NaInS2 (I-42d) was studied in PET-OMat-S (machine-learned potential), where its heat of formation equals -0.88 eV/atom.
Ag4PbBi (F-43m) was studied in GGA-PBEsol, where its heat of formation equals 0.02 eV/atom.
Within PET-OMat-S (machine-learned potential), VTiTaSi3 (Imm2) is found to have a heat of formation of -0.17 eV/atom.
Nb7Mo (P4/mmm) was studied in SevenNet-0 (machine-learned potential), where its heat of formation equals -0.07 eV/atom.
Ca2TaO3 (C2/m) was studied in GGA-PBEsol (remark: doubtful: it relaxed to a cell whose proportions differ from the given one's by over 8%), where its heat of formation equals -2.38 eV/atom.
Within r²SCAN, Ga5N3As2 (R3m) is found to have a heat of formation of -0.23 eV/atom.
NaGeP (P63mc) was studied in GGA-PBEsol, where its heat of formation equals -0.29 eV/atom.
Within GGA-PBEsol, Rb2GeBr4 (I4/mmm) is found to have a heat of formation of -1.40 eV/atom.
Within r²SCAN+rVV10, Pb4ZnSe3Te2 (R-3m) is found to have a heat of formation of -0.51 eV/atom.
MgPd2Ag (P4/mmm) was studied in AM05, where its heat of formation equals -0.42 eV/atom.
Within BEEF-vdW, AuPbTeF (P4/nmm) is found to have a heat of formation of -0.96 eV/atom.
Within GGA-PBEsol, SrAg2Sn2 (P4/nmm) is found to have a heat of formation of -0.39 eV/atom.